{"formula": "bare monoclinic HfO2(-111)", "case": "O atom (in OH; bonded to H, and to Hf of the surface; accepting an H bond from O) of reacted H2O (split into OH (on Hf) and H (on O)), coverage 0.76 per nm²", "xc": "PBEsol ΔSCF on r²SCAN+rVV10 geometries", "remark": "not checked against measurements; other products may be lower", "O 1s binding energy shift relative to O bonded to 2 H in gas-phase H2O [eV]": -3.71}
{"formula": "a-InGaZnO4 obtained at a quenching rate of 3 K ps⁻¹", "case": "O atom (neighbours Ga at 1.85 Å (which has 4 O), In at 2.02 Å (5 O), In at 2.13 Å (5 O)), non-defective cell, melt-quench realization 8", "xc": "r²SCAN ΔSCF", "remark": "not checked against measurements; a learned potential made the glass", "ΔBE(O 1s) relative to the O mean in the defect-free film [eV]": 0.35}
{"formula": "bare Ir(111)", "case": "O atom (bonded to H and C, and to Ir of the surface) of intact adsorbed CF3COOH, coverage 0.98 per nm²", "xc": "r²SCAN ΔSCF on r²SCAN+rVV10 geometries", "remark": "not checked against measurements", "O 1s BE shift (adsorbate-free surface WF added, ref. O bound to H and C in CF3COOH gas) [eV]": -3.55, "initial-state part of the O 1s shift (relative to O bonded to H and C in gaseous CF3COOH, after adding the adsorbate-free surface's work function) [eV]": 0.20, "final-state (screening) part of the O 1s shift (relative to O bonded to H and C in gaseous CF3COOH, after adding the adsorbate-free surface's work function) [eV]": -3.75}
{"formula": "(2×2)-O/Ru(0001) (0.25 ML, hcp hollow)", "case": "O atom (in C7H5O2Ru; bonded to C, and to Ru of the surface; one of 2 alike) of reacted RuCpEt(CO)2 (split into C7H5O2Ru (on Ru) and C2H5 (on Ru)), 0.99 nm⁻² coverage", "xc": "r²SCAN ΔSCF on r²SCAN+rVV10 geometries", "remark": "not checked against measurements; other products may be lower", "core-level O 1s binding-energy shift (relative to O bonded to C in gaseous RuCpEt(CO)2, after adding the adsorbate-free surface's work function) [eV]": -2.44, "initial-state part of the O 1s shift (relative to O bonded to C in gaseous RuCpEt(CO)2, after adding the adsorbate-free surface's work function) [eV]": 0.49, "final-state (screening) part of the O 1s shift (relative to O bonded to C in gaseous RuCpEt(CO)2, after adding the adsorbate-free surface's work function) [eV]": -2.93}
{"formula": "α-cristobalite SiO2(101) with 4.9 Q³ silanols/nm²", "case": "O atom (in H5HfO3Si; bonded to Si and Hf) of the adsorbed product of the step Hf-O-H* + SiH3(NiPr2) → Hf-O-SiH3* + HNiPr2 (earlier: HfCl4 binds at O-H and loses Cl as HCl, then H2O replaces the grafted group's Cl with OH, releasing HCl (three times)), 0.61 nm⁻² coverage", "xc": "r²SCAN ΔSCF on r²SCAN+rVV10 geometries", "remark": "not checked against measurements; the product may have lower forms", "O 1s binding energy shift relative to O bonded to 2 H in gas-phase H2O [eV]": -2.77, "initial-state O 1s chemical shift referenced to O bonded to 2 H atoms in the free H2O molecule [eV]": 0.09, "screening term in ΔEB(O 1s) relative to O bound to 2 H in H2O(g) [eV]": -2.86}
{"formula": "a-ZrO2/a-Al2O3 stack", "case": "O atom (bonded to 2 Zr at 1.97 to 2.00 Å with an angle of 144°; 6.2 Å from the defect's centre; 5.1 Å into the amorphous ZrO2 from the interface) at an O vacancy (charge 0; 1.7 Å into the amorphous ZrO2 from the interface) in a stack", "xc": "HSE06 ΔSCF", "remark": "atoms' shifts narrowly missed their lab check; one small model of the interface", "core-level shift (CLS) of O 1s from its mean binding energy inside the pristine (defect-free) amorphous ZrO2 [eV]": -0.36}
{"formula": "SiO2 on Si(001)", "case": "O atom (bonded to 2 Si at 1.63 Å with an angle of 128°; 3.2 Å from the defect's centre; 2.1 Å into the amorphous SiO2 from the interface) at an O dangling bond (backed by one Si) with Cl in place of the O (charge 0; 4.0 Å into the amorphous SiO2 from the interface) in a stack", "xc": "HSE06 ΔSCF", "remark": "atoms' shifts narrowly missed their lab check; one small model of the interface", "core-level shift (CLS) of O 1s from its mean binding energy inside the pristine (defect-free) amorphous SiO2 [eV]": -0.56}
{"formula": "monoclinic HfO2(001) between Ti3AlC(001) electrodes", "case": "added O atom (bonded to 6 Ti at 2.02 to 2.11 Å; 2.1 Å into the electrode from the electrode's outer plane) at O on C's site (2.1 Å into the electrode from the electrode's outer plane) in a stack", "xc": "LAK ΔSCF on r²SCAN geometries", "remark": "atoms' shifts narrowly missed their lab check; one small model of the interface; the stack's own moments are left out; the shift's zero is unsure by a few tenths of an eV; includes this model's interface dipole", "O 1s binding energy minus its mean over atoms 3 to 5.5 Å from the metal in monoclinic HfO2(001) without the defect [eV]": 0.56}
{"formula": "adsorbate-free W (110) facet", "case": "O atom (in CH3O2S; bonded to S, and to W of the surface; one of 2 alike) of reacted MeSO3H (split into CH3O2S (on W) and OH (on W)), 0.88 nm⁻² coverage", "xc": "RPBE ΔSCF on r²SCAN+rVV10 geometries", "remark": "not checked against measurements; other products may be lower", "core-level O 1s binding-energy shift (relative to O bonded to S in gaseous MeSO3H, after adding the adsorbate-free surface's work function) [eV]": -2.32}
{"formula": "bare Rh(111)", "case": "O atom (in MoO2; bonded to Mo, and to Rh of the surface) of the adsorbed product of the step MoO2Cl* → MoO2* + Cl* (earlier: MoO2Cl2 dissociates at its bond to Cl), coverage 1.01 per nm²", "xc": "PBEsol ΔSCF on r²SCAN+rVV10 geometries", "remark": "not checked against measurements; the product may have lower forms", "O 1s XPS chemical shift referenced to O bonded to Mo in the free MoO2Cl2 molecule after addition of the adsorbate-free surface's work function [eV]": -3.51}
{"formula": "amorphous In-Ga-Zn oxide (In:Ga:Zn = 3:1:2)", "case": "O atom (neighbours Zn at 1.89 Å (which has 4 O), In at 2.05 Å (4 O), In at 2.08 Å (5 O); 3.48 Å from the defect) at interstitial H (charge -1; as H on metal; nearest metals Zn at 1.7 Å, In at 2.0 Å, Ga at 2.9 Å, Zn at 2.9 Å and Zn at 3.2 Å)", "xc": "HSE06 ΔSCF on r²SCAN geometries", "remark": "not checked against measurements; a learned potential made the glass; usually not the lowest form at this charge; without the cell's charged background, about 0.2 eV higher per unit of positive charge", "ΔBE(O 1s) relative to the O mean in the defect-free film [eV]": -0.14}
{"formula": "a-In–Ga–Zn–O with cation ratio In:Ga:Zn = 1:1:2", "case": "O atom (neighbours Ga at 1.84 Å (which has 4 O), Zn at 2.06 Å (5 O), Zn at 2.08 Å (5 O), Zn at 2.15 Å (4 O)), non-defective cell, melt-quench realization 3", "xc": "LAK ΔSCF on r²SCAN geometries", "remark": "not checked against measurements; a learned potential made the glass", "ΔBE(O 1s) relative to the O mean in the defect-free film [eV]": 0.05}